First-principles data

Formula	Space group	System	Functional	Calculated E$_{gap}$ [eV]
SrCuMnSe$_3$	P2$_1$/m	(010) surface plane, t$_{film}$ = 5.9 Å	HISS	0.00
BaPdP	I41md	-	HSE06	0.00
TlHfS$_2$F	P2$_1$/m	-	GGA-PBEsol	1.14
Rb$_2$Pd$_3$S$_4$	Fddd	(010) surface plane, t$_{film}$ = 10.7 Å	HSE03	0.00
Cr$_3$CoTe$_8$	C2/m	-	HSE06	0.00
MgHg$_2$O$_3$	P1	-	r2SCAN+D3(BJ)	0.85
AlGaIn6N6As2	Cm, no. 8	-	SCAN	0.00
MgTiN$_2$	R$\bar{3}$m	(10$\bar{1}$0) surface plane, t$_{film}$ = 5.2 Å	GGA-PBEsol	0.00
ScMnRuSi$_2$	I$\bar{4}$m2	(100) surface plane, t$_{film}$ = 3.9 Å	HSEsol	0.00
InAlO$_3$	R3c	(11$\bar{2}$0) surface plane, t$_{film}$ = 7.7 Å	HISS	4.31
HfTi2GeO8	Cmmm	-	HSE06	3.45
TiTaSb	I4/mmm	(100) surface plane, t$_{film}$ = 4.0 Å	r2SCAN+SOC	0.00
In2Te	P-3m1	(0001) surface, 11.0 Å film	HSE06	0.00
MgGeF4	P1	-	HSE06	5.82
NiAu$_2$Zn	P4mm	(110) surface plane, t$_{film}$ = 6.0 Å	HSE06	0.00
Hf$_4$TiZn$_5$	P4/mmm	(110) surface plane, t$_{film}$ = 6.8 Å	HSE06	0.00